Computed values

r2SCAN meta-GGA predicts that an O atom (bonded to 1 In, 1 Ga and 1 Zn; 3.05 Å from the defect) at an O vacancy holding one H (charge +1; as H on metal; the missing O was bonded to 1 In and 2 Ga; nearest metals Ga at 1.8 Å, In at 2.3 Å, Zn at 2.8 Å, Zn at 2.8 Å and Zn at 3.1 Å) in amorphous In-Ga-Zn oxide (In:Ga:Zn = 1:2:1) (remark: not checked against measurements; a learned potential made the glass; without the cell's charged background, about 0.2 eV higher per unit of positive charge; with the core hole its sign may differ) has an initial-state O 1s core-level shift (CLS) from the mean O binding energy in the defect-free film of -0.35 eV and an initial-state contribution to the O 1s binding energy shift, referenced to the same atom with no defect present of -0.04 eV.
r2SCAN meta-GGA predicts that an O atom (bonded to 3 Ga; 2.75 Å from the defect) at an O vacancy holding two H (charge +2; as one H on metal and a hydroxyl; the missing O was bonded to 3 Ga; nearest metals Ga at 1.7 Å, Ga at 2.1 Å, Ga at 2.9 Å, Ga at 3.3 Å and Ga at 3.4 Å) in glassy Ga₂O₃ (remark: not checked against measurements; a learned potential made the glass; without the cell's charged background, about 0.2 eV higher per unit of positive charge; with the core hole its sign may differ) has an initial-state O 1s core-level shift (CLS) from the mean O binding energy in the defect-free film of 0.35 eV and an initial-state contribution to the O 1s binding energy shift, referenced to the same atom with no defect present of 0.20 eV.
r2SCAN meta-GGA gives an O atom (neighbours Ga at 1.80 Å (which has 4 O), Zn at 1.89 Å (4 O), Zn at 1.98 Å (4 O)) in amorphous Ga-Zn oxide (Ga:Zn = 1:5) (defect-free, quenched sample 3) (remark: not checked against measurements; a learned potential made the glass) an initial-state O 1s core-level shift (CLS) from the mean O binding energy in the defect-free film of -0.51 eV.
r2SCAN meta-GGA predicts that an O atom (bonded to 4 In; 3.75 Å from the defect) at interstitial H (charge -1; as H on metal; nearest metals In at 1.9 Å, In at 2.0 Å, In at 2.9 Å, In at 3.3 Å and In at 3.4 Å) in glassy In₂O₃ (remark: not checked against measurements; a learned potential made the glass; the structure isn't a minimum in HSE06; usually not the lowest form at this charge; without the cell's charged background, about 0.2 eV higher per unit of positive charge; with the core hole its sign may differ) has an initial-state O 1s core-level shift (CLS) from the mean O binding energy in the defect-free film of -0.34 eV and an initial-state contribution to the O 1s binding energy shift, referenced to the same atom with no defect present of -0.19 eV.
r2SCAN meta-GGA predicts that an O atom (bonded to 3 Ga; 3.02 Å from the defect) (the lower in shift of 2 such) at an O vacancy with one H 2.0 Å away (charge -1; as H on metal; the missing O was bonded to 3 Ga; the metals nearest to the vacant site are Ga at 1.2 Å, Ga at 1.5 Å, Ga at 2.9 Å, Ga at 3.3 Å and Ga at 3.5 Å) in Ga-Zn-O in the amorphous phase (Ga:Zn at. ratio 5:1) (remark: not checked against measurements; a learned potential made the glass; metals trap two of the electrons; includes a lasting rearrangement of the glass; without the cell's charged background, about 0.2 eV higher per unit of positive charge; with the core hole its sign may differ) has an initial-state O 1s core-level shift (CLS) from the mean O binding energy in the defect-free film of 0.10 eV and an initial-state contribution to the O 1s binding energy shift, referenced to the same atom with no defect present of -0.13 eV.
r2SCAN meta-GGA predicts that an O atom (bonded to 3 In; 3.07 Å from the defect) at interstitial H (charge +1; as a hydroxyl; nearest metals In at 2.5 Å, In at 2.5 Å, In at 2.6 Å, In at 2.9 Å and Ga at 3.0 Å) in In-Ga-O in the amorphous phase (In:Ga at. ratio 2:1) (remark: not checked against measurements; a learned potential made the glass; without the cell's charged background, about 0.2 eV higher per unit of positive charge; with the core hole its sign may differ) has an initial-state O 1s core-level shift (CLS) from the mean O binding energy in the defect-free film of -0.53 eV and an initial-state contribution to the O 1s binding energy shift, referenced to the same atom with no defect present of 0.07 eV.
r2SCAN meta-GGA predicts that an O atom (bonded to 3 In and 1 Zn; to 2 In and 2 Zn without the defect; 2.03 Å from the defect) at an O vacancy (charge 0; the missing O was bonded to 1 In and 3 Zn; nearest metals Zn at 1.6 Å, In at 1.6 Å, Zn at 2.2 Å, Zn at 2.8 Å and In at 3.3 Å) in In-Zn-O in the amorphous phase (In:Zn at. ratio 1:2) (remark: not checked against measurements; a learned potential made the glass; it may ionize in a larger cell; with the core hole its sign may differ) has an initial-state O 1s core-level shift (CLS) from the mean O binding energy in the defect-free film of 0.07 eV and an initial-state contribution to the O 1s binding energy shift, referenced to the same atom with no defect present of 0.19 eV.
r2SCAN meta-GGA predicts that an O atom (bonded to 4 Zn; 3.63 Å from the defect) at an O vacancy (charge +2; the missing O was bonded to 1 Ga and 3 Zn; nearest metals Ga at 1.8 Å, Zn at 2.0 Å, Zn at 2.3 Å, Zn at 2.5 Å and Ga at 2.9 Å) in amorphous phase of In-Ga-Zn-O with 1:1:4 cation stoichiometry (remark: not checked against measurements; a learned potential made the glass; without the cell's charged background, about 0.2 eV higher per unit of positive charge; with the core hole its sign may differ) has an initial-state O 1s core-level shift (CLS) from the mean O binding energy in the defect-free film of 0.18 eV and an initial-state contribution to the O 1s binding energy shift, referenced to the same atom with no defect present of 0.45 eV.
r2SCAN meta-GGA predicts that an O atom (bonded to 2 In and 1 Zn; 2.99 Å from the defect) at an O vacancy (charge +2; the missing O was bonded to 2 In and 1 Ga; nearest metals In at 2.0 Å, Ga at 2.1 Å, In at 2.7 Å, Zn at 3.1 Å and Ga at 3.1 Å) in amorphous phase of In-Ga-Zn-O with 4:1:1 cation stoichiometry (remark: not checked against measurements; a learned potential made the glass; without the cell's charged background, about 0.2 eV higher per unit of positive charge; with the core hole its sign may differ) has an initial-state O 1s core-level shift (CLS) from the mean O binding energy in the defect-free film of -0.22 eV and an initial-state contribution to the O 1s binding energy shift, referenced to the same atom with no defect present of -0.07 eV.
r2SCAN meta-GGA predicts that an O atom (bonded to 1 In and 2 Ga; 2.65 Å from the defect) (the lower in shift of 2 such) at interstitial H (charge -1; as H on metal; nearest metals Ga at 1.6 Å, In at 2.0 Å, In at 3.3 Å, Ga at 3.4 Å and Ga at 3.5 Å) in In-Ga-O in the amorphous phase (In:Ga at. ratio 1:5) (remark: not checked against measurements; a learned potential made the glass; usually not the lowest form at this charge; without the cell's charged background, about 0.2 eV higher per unit of positive charge; with the core hole its sign may differ) has an initial-state O 1s core-level shift (CLS) from the mean O binding energy in the defect-free film of -0.70 eV and an initial-state contribution to the O 1s binding energy shift, referenced to the same atom with no defect present of -0.11 eV.
r2SCAN meta-GGA predicts that an O atom (bonded to 2 Ga and 1 Zn; 3.65 Å from the defect) at interstitial H (charge +1; as a hydroxyl; nearest metals Ga at 2.4 Å, Zn at 2.4 Å, Zn at 2.5 Å, Zn at 2.9 Å and Zn at 3.0 Å) in Ga-Zn-O in the amorphous phase (Ga:Zn at. ratio 1:2) (remark: not checked against measurements; a learned potential made the glass; includes a lasting rearrangement of the glass; without the cell's charged background, about 0.2 eV higher per unit of positive charge; with the core hole its sign may differ) has an initial-state O 1s core-level shift (CLS) from the mean O binding energy in the defect-free film of 0.30 eV and an initial-state contribution to the O 1s binding energy shift, referenced to the same atom with no defect present of 0.03 eV.
r2SCAN meta-GGA predicts that an O atom (bonded to 1 In, 1 Ga and 1 Zn; 2.46 Å from the defect) at interstitial H (charge +1; as a hydroxyl; nearest metals Zn at 2.3 Å, Ga at 2.5 Å, Zn at 2.5 Å, In at 2.7 Å and Ga at 2.9 Å) in amorphous phase of In-Ga-Zn-O with 2:1:2 cation stoichiometry (remark: not checked against measurements; a learned potential made the glass; without the cell's charged background, about 0.2 eV higher per unit of positive charge; with the core hole its sign may differ) has an initial-state O 1s core-level shift (CLS) from the mean O binding energy in the defect-free film of -0.02 eV and an initial-state contribution to the O 1s binding energy shift, referenced to the same atom with no defect present of 0.23 eV.
r2SCAN meta-GGA predicts that an O atom (bonded to 2 Ga and 1 Zn; 3.59 Å from the defect) at an O vacancy holding one H (charge +1; as H on metal; the missing O was bonded to 1 Ga and 2 Zn; nearest metals Zn at 1.6 Å, Zn at 1.9 Å, Ga at 2.8 Å, Ga at 3.2 Å and Ga at 3.4 Å) in Ga-Zn-O in the amorphous phase (Ga:Zn at. ratio 1:1) (remark: not checked against measurements; a learned potential made the glass; includes a lasting rearrangement of the glass; without the cell's charged background, about 0.2 eV higher per unit of positive charge; with the core hole its sign may differ) has an initial-state O 1s core-level shift (CLS) from the mean O binding energy in the defect-free film of 0.22 eV and an initial-state contribution to the O 1s binding energy shift, referenced to the same atom with no defect present of 0.14 eV.
r2SCAN meta-GGA gives an O atom (bonded to 3 Ga; 2.71 Å from the defect) at an O vacancy with one H 2.3 Å away (charge -1; as H on metal; the missing O was bonded to 2 Ga and 1 Zn; the metals nearest to the vacant site are Zn at 1.2 Å, Ga at 1.7 Å, Ga at 2.5 Å, Ga at 3.0 Å and Ga at 3.1 Å) in amorphous Ga-Zn oxide (Ga:Zn = 2:1) (remark: not checked against measurements; a learned potential made the glass; metals trap two of the electrons; without the cell's charged background, about 0.2 eV higher per unit of positive charge; with the core hole its sign may differ) an initial-state O 1s core-level shift (CLS) from the mean O binding energy in the defect-free film of 0.20 eV and an initial-state contribution to the O 1s binding energy shift, referenced to the same atom with no defect present of -0.22 eV.
r2SCAN meta-GGA predicts that an O atom (bonded to 1 In, 1 Ga and 1 Zn; 2.55 Å from the defect) at interstitial H (charge +1; as a hydroxyl; nearest metals Ga at 2.3 Å, Zn at 2.4 Å, Zn at 2.4 Å, Ga at 2.7 Å and Ga at 3.0 Å) in amorphous phase of In-Ga-Zn-O with 1:4:1 cation stoichiometry (remark: not checked against measurements; a learned potential made the glass; without the cell's charged background, about 0.2 eV higher per unit of positive charge; with the core hole its sign may differ) has an initial-state O 1s core-level shift (CLS) from the mean O binding energy in the defect-free film of -0.34 eV and an initial-state contribution to the O 1s binding energy shift, referenced to the same atom with no defect present of 0.10 eV.
r2SCAN meta-GGA predicts that an O atom (bonded to 3 Ga; 3.08 Å from the defect) at an O vacancy holding one H (charge +1; as H on metal; the missing O was bonded to 3 In and 1 Ga; nearest metals In at 2.1 Å, In at 2.1 Å, Ga at 2.4 Å, In at 2.6 Å and In at 3.6 Å) in In-Ga-O in the amorphous phase (In:Ga at. ratio 3:1) (remark: not checked against measurements; a learned potential made the glass; without the cell's charged background, about 0.2 eV higher per unit of positive charge; with the core hole its sign may differ) has an initial-state O 1s core-level shift (CLS) from the mean O binding energy in the defect-free film of -0.23 eV and an initial-state contribution to the O 1s binding energy shift, referenced to the same atom with no defect present of 0.02 eV.
r2SCAN meta-GGA predicts that an O atom (bonded to 3 In and 2 Zn; to 2 In and 2 Zn without the defect; 3.89 Å from the defect) at an O vacancy (charge +2; the missing O was bonded to 4 In and 1 Zn; nearest metals In at 2.3 Å, In at 2.3 Å, Zn at 2.4 Å, In at 2.4 Å and In at 2.5 Å) in amorphous In-Zn oxide (In:Zn = 2:1) (remark: not checked against measurements; a learned potential made the glass; without the cell's charged background, about 0.2 eV higher per unit of positive charge; with the core hole its sign may differ) has an initial-state O 1s core-level shift (CLS) from the mean O binding energy in the defect-free film of 0.03 eV and an initial-state contribution to the O 1s binding energy shift, referenced to the same atom with no defect present of 0.14 eV.
r2SCAN meta-GGA predicts that an O atom (bonded to 1 In, 1 Ga and 1 Zn; 3.33 Å from the defect) at interstitial H (charge -1; as H on metal; nearest metals In at 1.8 Å, In at 2.2 Å, Ga at 3.0 Å, Zn at 3.6 Å and In at 3.7 Å) in amorphous phase of In-Ga-Zn-O with 3:2:1 cation stoichiometry (remark: not checked against measurements; a learned potential made the glass; usually not the lowest form at this charge; includes a lasting rearrangement of the glass; without the cell's charged background, about 0.2 eV higher per unit of positive charge; with the core hole its sign may differ) has an initial-state O 1s core-level shift (CLS) from the mean O binding energy in the defect-free film of 0.70 eV and an initial-state contribution to the O 1s binding energy shift, referenced to the same atom with no defect present of 0.23 eV.
r2SCAN meta-GGA gives an O atom (bonded to 1 In, 2 Ga and 1 Zn; 3.51 Å from the defect) at interstitial H (charge +1; as a hydroxyl; nearest metals Zn at 2.3 Å, Ga at 2.5 Å, Ga at 2.6 Å, In at 2.6 Å and In at 2.9 Å) in amorphous phase of In-Ga-Zn-O with 2:1:3 cation stoichiometry (remark: not checked against measurements; a learned potential made the glass; without the cell's charged background, about 0.2 eV higher per unit of positive charge; with the core hole its sign may differ) an initial-state O 1s core-level shift (CLS) from the mean O binding energy in the defect-free film of 0.37 eV and an initial-state contribution to the O 1s binding energy shift, referenced to the same atom with no defect present of 0.07 eV.
r2SCAN meta-GGA predicts that an O atom (bonded to 1 Ga and 2 Zn; 2.63 Å from the defect) at interstitial H (charge +1; as a hydroxyl; nearest metals Ga at 2.2 Å, Zn at 2.3 Å, Zn at 2.3 Å, Zn at 2.7 Å and Zn at 2.8 Å) in amorphous phase of In-Ga-Zn-O with 1:3:6 cation stoichiometry (remark: not checked against measurements; a learned potential made the glass; includes a lasting rearrangement of the glass; without the cell's charged background, about 0.2 eV higher per unit of positive charge; with the core hole its sign may differ) has an initial-state O 1s core-level shift (CLS) from the mean O binding energy in the defect-free film of 0.00 eV and an initial-state contribution to the O 1s binding energy shift, referenced to the same atom with no defect present of 0.44 eV.
r2SCAN meta-GGA gives an O atom (bonded to 3 Ga; 2.35 Å from the defect) at an O vacancy holding two H (charge 0; as two H on metals; the missing O was bonded to 2 In and 2 Ga; nearest metals Ga at 2.2 Å, Ga at 2.2 Å, In at 2.3 Å, In at 2.8 Å and In at 3.4 Å) in In-Ga-O in the amorphous phase (In:Ga at. ratio 1:1) (remark: not checked against measurements; a learned potential made the glass; with the core hole its sign may differ) an initial-state O 1s core-level shift (CLS) from the mean O binding energy in the defect-free film of 0.32 eV and an initial-state contribution to the O 1s binding energy shift, referenced to the same atom with no defect present of 0.16 eV.
r2SCAN meta-GGA predicts that an O atom (bonded to 4 In; 2.10 Å from the defect) at an O vacancy (charge +2; the missing O was bonded to 4 In; nearest metals In at 2.3 Å, In at 2.7 Å, In at 2.7 Å, In at 2.8 Å and In at 3.4 Å) in amorphous In-Zn oxide (In:Zn = 5:1) (remark: not checked against measurements; a learned potential made the glass; without the cell's charged background, about 0.2 eV higher per unit of positive charge; with the core hole its sign may differ) has an initial-state O 1s core-level shift (CLS) from the mean O binding energy in the defect-free film of 0.77 eV and an initial-state contribution to the O 1s binding energy shift, referenced to the same atom with no defect present of 0.48 eV.
r2SCAN meta-GGA predicts that an O atom (bonded to 1 In and 3 Zn; 3.43 Å from the defect) (the higher in shift of 2 such) at an O vacancy holding one H (charge -1; as H on metal; the missing O was bonded to 1 In and 2 Zn; nearest metals Zn at 1.7 Å, In at 1.9 Å, Zn at 2.0 Å, Zn at 3.1 Å and Zn at 3.4 Å) in amorphous In-Zn oxide (In:Zn = 1:1) (remark: not checked against measurements; a learned potential made the glass; it may ionize in a larger cell; metals trap two of the electrons, and in HSE06 such forms are almost never as stable as charge +1; without the cell's charged background, about 0.2 eV higher per unit of positive charge; with the core hole its sign may differ) has an initial-state O 1s core-level shift (CLS) from the mean O binding energy in the defect-free film of -0.16 eV and an initial-state contribution to the O 1s binding energy shift, referenced to the same atom with no defect present of -0.17 eV.
r2SCAN meta-GGA predicts that an O atom (bonded to 1 In and 3 Zn; to 1 In and 2 Zn without the defect; 3.81 Å from the defect) at interstitial H (charge -1; as a hydroxyl; nearest metals Zn at 2.4 Å, Zn at 2.4 Å, Zn at 2.4 Å, Ga at 2.6 Å and In at 2.7 Å) in amorphous In-Ga-Zn oxide (In:Ga:Zn = 1:3:2) (remark: not checked against measurements; a learned potential made the glass; metals trap two of the electrons, and in HSE06 such forms are almost never as stable as charge +1; includes a lasting rearrangement of the glass; without the cell's charged background, about 0.2 eV higher per unit of positive charge; with the core hole its sign may differ) has an initial-state O 1s core-level shift (CLS) from the mean O binding energy in the defect-free film of -0.46 eV and an initial-state contribution to the O 1s binding energy shift, referenced to the same atom with no defect present of 0.24 eV.